Q: What does scalar-relativistic PBE0 give for the K–Sn pair (neutral atoms, isolated) (CM-frame energies, classical scattering off the repulsive wall of the lowest electronic state found) (remark: not checked against measurements)?
A: The transport cross section at 100 eV is 4.68 Å², the transport cross section at 300 eV is 2.73 Å², the transport cross section at 1000 eV is 1.40 Å² and the transport cross section at 3000 eV is 0.692 Å².

Task: estimate the scalar-relativistic LDA result for the Ga–Pd pair (neutral atoms, isolated) (CM-frame energies, classical scattering off the repulsive wall of the lowest electronic state found) (remark: not checked against measurements).
Answer: transport cross section at 100 eV 4.27 Å², transport cross section at 300 eV 2.74 Å², transport cross section at 1000 eV 1.49 Å² and transport cross section at 3000 eV 0.803 Å²

Q: What does scalar-relativistic MP2 give for an isolated neutral Pd–Pd atom pair (CM-frame energies, classical scattering off the repulsive wall of the lowest electronic state found) (remark: not checked against measurements)?
A: The transport cross section at 100 eV is 4.91 Å², the transport cross section at 300 eV is 3.18 Å², the transport cross section at 1000 eV is 1.83 Å² and the transport cross section at 3000 eV is 1.02 Å².

Task: estimate the scalar-relativistic Hartree-Fock result for the Sn–Ta pair (neutral atoms, isolated) (CM-frame energies, classical scattering off the repulsive wall of the lowest electronic state found) (remark: not checked against measurements).
Answer: transport cross section at 100 eV 5.66 Å², transport cross section at 300 eV 3.60 Å², transport cross section at 1000 eV 2.05 Å² and transport cross section at 3000 eV 1.16 Å²

Task: estimate the scalar-relativistic CCSD(T) result for an isolated pair of neutral Pt and Pb atoms (lowest electronic state found, classical scattering by the repulsive part of the potential, by centre-of-mass energy) (remark: not checked against measurements).
Answer: transport cross section at 100 eV 6.13 Å² and transport cross section at 300 eV 4.11 Å²

Task: estimate the scalar-relativistic MP2 result for the Li–Pb pair (neutral atoms, isolated) (CM-frame energies, classical scattering off the repulsive wall of the lowest electronic state found) (remark: not checked against measurements).
Answer: transport cross section at 100 eV 2.46 Å², transport cross section at 300 eV 1.31 Å², transport cross section at 1000 eV 0.574 Å² and transport cross section at 3000 eV 0.241 Å²

Q: What does scalar-relativistic r²SCAN give for an isolated pair of neutral As atoms (lowest electronic state found, classical scattering by the repulsive part of the potential, by centre-of-mass energy) (remark: not checked against measurements)?
A: The transport cross section at 100 eV is 3.91 Å², the transport cross section at 300 eV is 2.44 Å², the transport cross section at 1000 eV is 1.37 Å² and the transport cross section at 3000 eV is 0.709 Å².

Task: estimate the scalar-relativistic ωB97M-V result for an isolated pair of neutral Cl and Ca atoms (lowest electronic state found, classical scattering by the repulsive part of the potential, by centre-of-mass energy) (remark: not checked against measurements).
Answer: transport cross section at 100 eV 3.53 Å², transport cross section at 300 eV 2.01 Å², transport cross section at 1000 eV 0.902 Å² and transport cross section at 3000 eV 0.391 Å²

Q: What does scalar-relativistic Hartree-Fock give for the He–Rb pair (neutral atoms, isolated) (CM-frame energies, classical scattering off the repulsive wall of the lowest electronic state found) (remark: not checked against measurements)?
A: The transport cross section at 100 eV is 1.71 Å², the transport cross section at 300 eV is 0.798 Å², the transport cross section at 1000 eV is 0.289 Å² and the transport cross section at 3000 eV is 0.0999 Å².

Q: What does scalar-relativistic LDA give for the P–Br pair (neutral atoms, isolated) (CM-frame energies, classical scattering off the repulsive wall of the lowest electronic state found) (remark: not checked against measurements)?
A: The transport cross section at 100 eV is 3.70 Å², the transport cross section at 300 eV is 2.12 Å², the transport cross section at 1000 eV is 1.04 Å² and the transport cross section at 3000 eV is 0.489 Å².

Task: estimate the scalar-relativistic CCSD(T) result for the Ga–Sn pair (neutral atoms, isolated) (CM-frame energies, classical scattering off the repulsive wall of the lowest electronic state found) (remark: not checked against measurements).
Answer: transport cross section at 100 eV 4.47 Å² and transport cross section at 300 eV 2.89 Å²

Q: What does scalar-relativistic PBE0 give for an isolated pair of neutral Cr and Te atoms (lowest electronic state found, classical scattering by the repulsive part of the potential, by centre-of-mass energy) (remark: not checked against measurements)?
A: The transport cross section at 100 eV is 4.64 Å², the transport cross section at 300 eV is 2.86 Å², the transport cross section at 1000 eV is 1.48 Å² and the transport cross section at 3000 eV is 0.772 Å².

Q: What does scalar-relativistic LDA give for the S–Xe pair (neutral atoms, isolated) (CM-frame energies, classical scattering off the repulsive wall of the lowest electronic state found) (remark: not checked against measurements)?
A: The transport cross section at 100 eV is 4.69 Å², the transport cross section at 300 eV is 2.77 Å², the transport cross section at 1000 eV is 1.37 Å² and the transport cross section at 3000 eV is 0.652 Å².

Task: estimate the scalar-relativistic r²SCAN result for an isolated pair of neutral I and Lu atoms (lowest electronic state found, classical scattering by the repulsive part of the potential, by centre-of-mass energy) (remark: not checked against measurements).
Answer: transport cross section at 100 eV 5.82 Å², transport cross section at 300 eV 3.67 Å², transport cross section at 1000 eV 2.06 Å² and transport cross section at 3000 eV 1.16 Å²

Task: estimate the scalar-relativistic LDA result for an isolated pair of neutral Se and Lu atoms (lowest electronic state found, classical scattering by the repulsive part of the potential, by centre-of-mass energy) (remark: not checked against measurements).
Answer: transport cross section at 100 eV 4.69 Å², transport cross section at 300 eV 3.00 Å², transport cross section at 1000 eV 1.69 Å² and transport cross section at 3000 eV 0.949 Å²

Task: estimate the scalar-relativistic r²SCAN result for the Ge–Re pair (neutral atoms, isolated) (CM-frame energies, classical scattering off the repulsive wall of the lowest electronic state found) (remark: not checked against measurements).
Answer: transport cross section at 100 eV 4.61 Å², transport cross section at 300 eV 2.95 Å², transport cross section at 1000 eV 1.67 Å² and transport cross section at 3000 eV 0.945 Å²